First-principles data

PbCdSeTe (11-20) (R3m) (t_film = 6.4 Å) was studied in PET-MAD-S 1.6 (machine-learned potential), where its E_surf equals 0.25 J/m².

The (001) surface of GeSiO4 (P21) (14.1 Å film) was studied in DFT-LDA, where its CBM depth below vacuum equals 5.18 eV.

NaTl (Fd-3m) was studied in GGA-PBE, where its density of states within about 0.2 eV of the Fermi energy equals 0.417 states/eV per atom and its ⟨v_F⟩ equals 6.653 10⁵ m/s.

A neutral S vacancy (next to 3 Cd and 1 Zn) in CdHgZn2S4 (Cm) (under +1% of biaxial strain in the (10-10) plane, 32-atom cell, from the pure elements) was studied in r2SCAN meta-GGA, where its formation energy equals 2.76 eV.